Relaxed structures from a DFT study of the aqueous cleavage of the Mo-O bond of MoO2(OH)-OMoO2OH (a cluster model of MoO3) by HF with H3O⁺; 3 further explicit waters, its parts already together

They can include metastable forms and fragments. Learned potentials proposed many of the starting structures.

An intermediate (1 F, 12 H, 2 Mo and 11 O atoms, charge +1, singlet), relaxed in B3LYP-D4 in a continuum of water:
26
pbc="F F F"
O -2.37 1.484 1.533
Mo -1.044 0.441 1.372
O -0.987 -0.42 2.839
O -0.274 1.43 -0.464
O -1.647 -0.814 0.15
Mo -1.771 -2.05 -1.304
O -2.674 -1.128 -2.411
O -2.883 -3.149 -0.651
O 1.086 -0.615 1.001
F -0.92 -3.227 -2.561
O 0.044 -2.84 -0.17
O 0.321 1.884 2.233
O 1.523 3.294 0.356
O 0.086 -0.668 -2.118
H -0.041 0.773 -1.168
H 1.6 -0.754 1.814
H 0.964 -1.065 -1.985
H 0.954 1.512 2.87
H 0.683 -3.355 -0.689
H 0.444 2.102 -0.4
H 1.683 -0.159 0.382
H 0.837 2.49 1.623
H 2.485 3.209 0.26
H 0.021 -0.489 -3.071
H 0.553 -2.127 0.289
H 1.328 4.241 0.267

The products' complex (1 F, 12 H, 2 Mo and 11 O atoms, charge +1, singlet), relaxed in B3LYP-D4 in a continuum of water:
26
pbc="F F F"
O -1.742 -3.7 -0.256
Mo -1.058 -2.191 0.116
O -2.119 -0.961 -0.4
O -0.851 -2.034 1.99
O 0.559 -2.075 -0.755
Mo 1.783 0.98 1.434
O 2.658 1.308 0.014
O 2.38 2.051 2.591
O 0.075 1.543 0.79
F 2.428 -0.764 1.765
O 1.495 -0.039 -2.139
O -0.302 1.812 -1.781
O -2.576 0.891 -2.398
O 0.267 0.183 3.079
H -0.77 -2.839 2.534
H -0.651 1.642 1.431
H -0.189 -0.638 2.767
H -0.242 1.788 -0.773
H 0.9 -1.29 -1.29
H 0.702 -0.052 3.915
H 1.913 -0.256 -2.989
H 0.362 1.111 -2.079
H -2.645 0.184 -1.719
H -1.253 1.483 -2.05
H 2.188 0.364 -1.575
H -3.312 1.498 -2.222

The products' complex (1 F, 12 H, 2 Mo and 11 O atoms, charge +1, singlet), relaxed in B3LYP-D4 in a continuum of water:
26
pbc="F F F"
O -1.986 3.204 0.217
Mo -1.711 1.632 -0.346
O -1.597 0.654 1.044
O -1.345 2.586 -2.381
O -3.389 1.125 -1.035
Mo 1.845 -1.756 0.449
O 1.217 -1.499 -1.115
O 3.513 -1.967 0.235
O -1.038 -0.057 -1.741
F 1.392 -3.598 0.713
O 0.412 1.82 -0.346
O -0.251 -1.714 1.427
O 2.249 -1.937 2.739
O 1.734 0.095 1.004
H -0.907 2.03 -3.047
H -0.237 -0.581 -1.507
H 2.088 0.349 1.872
H -0.841 -2.449 1.194
H 0.877 1.991 -1.182
H -0.904 3.452 -2.403
H 0.95 1.144 0.193
H -0.767 -0.885 1.297
H -1.734 -0.694 -1.967
H 2.855 -2.65 2.999
H -3.873 1.759 -1.594
H 1.45 -2.054 3.28

The reactants' complex (1 F, 12 H, 2 Mo and 11 O atoms, charge +1, singlet), relaxed in B3LYP-D4 in a continuum of water:
26
pbc="F F F"
O 1.18 -3.649 -0.81
Mo 0.534 -2.194 -0.22
O -0.291 -2.528 1.23
O -0.64 -1.511 -1.486
O 1.93 -0.979 0.077
Mo 2.835 0.352 1.028
O 1.862 0.914 2.311
O 4.241 -0.314 1.694
O 3.248 1.802 -0.069
F -0.062 2.319 -0.62
O -0.762 -0.063 2.642
O -1.909 1.222 0.827
O 0.494 0.878 -2.447
O -2.993 -0.582 -0.76
H -1.559 -1.185 -1.222
H 4.133 1.881 -0.472
H 0.091 0 -2.259
H -1.198 1.662 0.275
H -0.668 -0.976 2.3
H 0.154 0.286 2.661
H -1.43 0.679 1.6
H -2.376 0.558 0.231
H 0.179 1.704 -1.427
H 0.096 1.182 -3.28
H -3.562 -1.23 -0.311
H -3.525 -0.228 -1.493

The reactants' complex (1 F, 12 H, 2 Mo and 11 O atoms, charge +1, singlet), relaxed in B3LYP-D4 in a continuum of water:
26
pbc="F F F"
O 2.106 -2.323 -1.677
Mo 1.404 -1.146 -0.678
O 2.716 -0.245 -0.107
O -0.519 -2.322 -0.902
O 0.598 0.067 -1.893
Mo 0.038 1.845 -1.988
O 0.193 2.428 -3.575
O -1.611 1.951 -1.528
O 1.094 2.882 -0.888
F -3.08 -1.726 -0.257
O 0.179 -0.27 0.961
O 1.022 2.216 1.664
O -2.44 0.453 0.581
O 1.541 -2.583 0.971
H -1.425 -2.059 -0.62
H 1.042 2.729 0.109
H -2.983 0.895 1.253
H 0.402 2.691 2.242
H -0.792 -0.128 0.855
H 0.533 0.6 1.281
H 1.889 2.289 2.097
H -0.451 -3.278 -0.754
H -2.906 -0.802 0.102
H -2.276 1.099 -0.148
H 1.34 -2.204 1.845
H 2.388 -3.056 1.053

The reactants' complex (1 F, 12 H, 2 Mo and 11 O atoms, charge +1, singlet), relaxed in B3LYP-D4 in a continuum of water:
26
pbc="F F F"
O 2.401 -1.888 -0.724
Mo 1.834 -0.962 0.582
O 3.217 -0.292 1.296
O -0.365 -1.752 -0.211
O 1.216 0.605 -0.38
Mo 0.285 1.932 -1.232
O 0.851 3.361 -0.501
O -1.185 1.78 0.607
O 0.934 1.938 -2.799
F 0.661 -4.688 1.219
O 0.33 -0.038 2.034
O -1.226 0.318 -1.687
O -1.446 3.065 -1.982
O 1.527 -2.461 1.809
H -0.992 -1.901 0.517
H -0.982 -0.531 -1.23
H -2.032 3.457 -1.311
H -1.341 0.114 -2.63
H -0.215 -0.642 2.564
H -0.284 0.618 1.627
H -1.328 2.617 1.082
H -0.293 -2.607 -0.669
H -2.07 1.421 0.419
H -2.025 2.615 -2.622
H 1.528 -2.288 2.766
H 1.001 -3.79 1.454

An intermediate (1 F, 12 H, 2 Mo and 11 O atoms, charge +1, singlet), relaxed in B3LYP-D4 in a continuum of water:
26
pbc="F F F"
O -2.155 -2.524 0.843
Mo -1.403 -1.67 -0.413
O -0.286 -2.749 -1.094
O -2.7 -1.62 -1.787
O 0.125 -0.851 0.827
Mo 0.455 0.662 2.147
O 1.272 -0.227 3.328
O -1.17 0.676 2.646
O -2.567 0.155 0.312
F 1.013 2.403 2.66
O -0.044 1.918 0.309
O 2.395 0.724 0.949
O -0.451 0.075 -1.646
O 2.215 -0.085 -1.636
H -3.61 -1.359 -1.559
H -2.544 0.946 -0.25
H 2.572 -0.982 -1.747
H 3.14 0.248 1.351
H 0.614 2.581 0.046
H 2.689 0.461 -2.284
H -2.324 0.456 1.213
H 2.379 0.465 -0.011
H 0.531 -0.034 -1.784
H 0.96 -1.294 0.594
H -0.254 1.389 -0.5
H -0.853 0.236 -2.515
